Computed values

Compound, Case, Theory, Remark, Shortest distance from the molecule's Hf to the surface's O [Å], Shortest distance from the molecule's N to the surface's H [Å], Elongation of the molecule's most stretched Hf-N bond on adsorption [%], Net Bader charge of the adsorbed molecule [e]
(0001) facet of hexagonal La2O3 bearing 10.0 hydroxyl (OH) groups per square nanometer, "(cyclopentadienyl)tris(dimethylamido)hafnium adsorbed, cell footprint 1.20 nm²", r²SCAN+rVV10, "includes a rearrangement of the surface; the slab has a lower form; the surface has many forms, and lower ones may exist", 2.16, 1.77, 8, -0.05